crystal	system	theory	remark	log10(k_des/s⁻¹) for molecular desorption at 150 °C
methyl-functionalized amorphous SiO2 (model of SiOCH) with 2.8 Si-CH3/nm² and 1.4 OH/nm²	tricarbonyl(1,3-cyclohexadiene)ruthenium adsorbed, A = 1.45 nm² per cell	transition-state theory on rev-vdW-DF2//r2SCAN+rVV10	not checked against measurements; one patch of a glass that a learned potential made; the slab may have a lower form	12.5